YHf₂Cu₆ [P6/mmm] | r²SCAN | absorption of a small sphere in water (400 to 700 nm): 22 μm²/μm³ | absorption of a small sphere in water (700 to 1350 nm): 4.2 μm²/μm³
ZrIr2Si2 [I4/mmm] | r²SCAN | interband ε2 (3 eV): 12 | interband ε2 (5 eV): 9.7
In₂CrBr₄ [I4/mmm] | r2SCAN+U+rVV10 | volume: 31.1 Å³ per atom
Sr₂UHfN₄ [P2/m] | r²SCAN | states at Fermi level with spin-orbit coupling: 0.47 per eV per atom
K₂Ca₂OsO₆ [C2/m] | r²SCAN | energy above hull: 52 meV/atom | cohesive energy: 4.94 eV/atom | density: 4.22 g/cm³ | formation energy with spin-orbit coupling: -2.123 eV/atom
VRe₂O₉ [Cmc2₁] | r2SCAN+U+rVV10 | electrons per atom (filled shells, V 3d): 3.0 | band centre from the valence band top (filled shells, V 3d): -3.05 eV | electrons per atom (filled shells, Re 5d): 3.8 | band centre from the valence band top (filled shells, Re 5d): -6.15 eV | electrons per atom (filled shells, O 2p): 4.7 | band centre from the valence band top (filled shells, O 2p): -3.88 eV
Rb₆VCl₈ [Fm3̄m] | r2SCAN+U+rVV10 | energy above hull: 42 meV/atom | density: 2.67 g/cm³
Ca₂Au₂In [P4/mbm] | r²SCAN | absorption of a small sphere in water (400 to 700 nm): 29 μm²/μm³ | absorption of a small sphere in water (700 to 1350 nm): 5.9 μm²/μm³